{"formula": "InP (indium phosphide)", "sg": "F-43m", "case": "under equibiaxial tensile strain in the (111) plane, relaxed along the normal", "xc": "DFT-r2SCAN", "in-plane Cauchy stress (σ_1 + σ_2)/2 under 24% biaxial strain [GPa]": 11.9, "in-plane Cauchy stress (σ_1 + σ_2)/2 under 26% biaxial strain [GPa]": 11.6}
{"formula": "Ti(N(CH3)2)Cl2 adsorbed on Si-terminated C54-TiSi2(111)", "xc": "rev-vdW-DF2", "remark": "this method missed its lab check", "formation energy w.r.t. Ti(s) + CH4(g) + NH3(g) + HCl(g) + H2(g) [eV]": -2.69}
{"formula": "Ru(chd)(CO)3 adsorbed on Ru(10-15)", "case": "chd: 1,3-cyclohexadiene", "xc": "optB88-vdW//rev-vdW-DF2", "remark": "the same calculation in rev-vdW-DF2 missed its lab check on binding energies; some starts fell apart, so it may be short-lived", "Gibbs adsorption energy within the harmonic approximation at 200 °C and 10 Pa [eV]": -2.19, "Gibbs adsorption energy within the harmonic approximation at 300 °C and 10 Pa [eV]": -1.84, "Gibbs adsorption energy within the harmonic approximation at 400 °C and 10 Pa [eV]": -1.50}
{"formula": "amorphous oxide with a metal composition of In:Ga:Zn = 2:1:2", "case": "O atom (bonded to 1 In, 1 Ga and 1 Zn; 1.77 Å from the defect) at an O vacancy (charge +2; the missing O was bonded to 2 Ga and 1 Zn; nearest metals Zn at 2.1 Å, Ga at 2.3 Å, Ga at 2.8 Å, Zn at 3.1 Å and In at 3.1 Å)", "xc": "DFT-r2SCAN", "remark": "not checked against measurements; a learned potential made the glass; without the cell's charged background, about 0.2 eV higher per unit of positive charge; with the core hole its sign may differ", "initial-state O 1s core-level shift (CLS) from the mean O binding energy in the defect-free film [eV]": 0.00, "O 1s binding energy shift without final-state effects, relative to the same atom in the absence of the defect [eV]": 0.04}
{"formula": "gas-phase reaction [ScF3]2 → 2 ScF3", "xc": "CCSD(T)//PBE0-D3(BJ)", "remark": "not checked against measurements", "dissociation enthalpy (T = 298 K) [kJ mol⁻¹]": 263.1}
{"formula": "WC (tungsten carbide)", "sg": "P-6m2", "case": "interstitial Si (Si_{i})", "xc": "DFT-r2SCAN", "partial charge on silicon from Bader analysis [e]": 1.76, "μ(Si) [Bohr magnetons]": 0.0, "relaxation volume [Å3]": 12.9, "closest Si-C contact [Å]": 1.80, "closest Si-W contact [Å]": 2.33}
{"formula": "pair of neutral Mn and Ru atoms in vacuum", "case": "spin treatment: unrestricted, state: lowest found", "xc": "scalar-relativistic PBE0", "remark": "unlike r2SCAN's", "N_α − N_β at R = 1.3 Å": 1}
{"formula": "gaseous HfF3(NH2)", "case": "name: amidotrifluorohafnium", "xc": "ωB97M-V//ωB97X-D3(BJ)", "Hf 5d component of the MO hosting the attached electron after geometry relaxation of the anion [%]": 40, "Hf 6s component of the MO hosting the attached electron after geometry relaxation of the anion [%]": 40, "residual weight of the relaxed anion's extra-electron orbital after projecting out the occupied free-atom shells [%]": 13, "root-mean-square (RMS) radius of the orbital occupied by the extra electron in the geometry-optimized anion [Å]": 1.9}
{"formula": "wz-CoO(0001) with 5.7 bridging OH nm⁻², as a model of the native oxide on cobalt", "case": "reaction Ru(EtCp)2 → C14H17Ru* + H* (by C-H scission, and then H2O leaves to the gas, taking the surface's OH with it; Ru(EtCp)2 = bis(ethylcyclopentadienyl)ruthenium), 1.40 nm² surface unit cell", "xc": "HSE06-D3(BJ)//r2SCAN+rVV10", "remark": "not checked against measurements; other bonds change too", "ΔE, separated reactants → adsorbed products [eV]": -0.74, "net reaction energy with reactants and products at infinite separation [eV]": 0.72, "energy cost of desorbing the volatile by-product [eV]": 1.46}
{"formula": "P42/mnm SnO2 containing 5.7×10²⁰ Sb atoms/cm³ in place of 2.08% of the Sn atoms", "case": "neutral dopants on a regular lattice, r2SCAN cell of the dopant-free crystal, SOC off", "xc": "DFT-r2SCAN", "remark": "not checked against measurements", "E_F − E_C [eV]": 0.890}
{"formula": "anatase-type TiO2 containing 1 oxygen vacancy and 2 Ti-site Al for every 8 formula units", "case": "lowest arrangement found, (001) film at 0% biaxial strain, space group P-1, the ideal anatase cell's axes a ≤ b", "xc": "r2SCAN+rVV10", "remark": "not checked against measurements; the anatase cell is partly reconstructed", "unit cell parameter a [Å]": 3.404, "b [Å]": 3.623, "c [Å]": 10.292, "unit-cell volume per formula unit (V/Z) [Å3]": 30.90, "maximum deviation from 90° of the angles between lattice vectors [deg]": 12.5}
{"formula": "4H-SiC", "sg": "P63mc", "case": "C on Si's site next to Si on C's site, 4H polytype, charge 0, Cs symmetry, local vibrational mode: the 3rd highest of 4, in a phonon gap", "xc": "PBEsol at r2SCAN's lattice", "remark": "its lab check passed, but had no case like this", "harmonic vibrational frequency [cm^-1]": 717}